DFT results

When Fe₅Al₆ (space group Immm) is calculated with DFT (r2SCAN), the net spin moment is 0.00 μ_B/atom.

When Ag2CdIn2S5 (space group I-42d) is calculated with DFT (r2SCAN), the net spin moment is 0.00 μ_B/atom.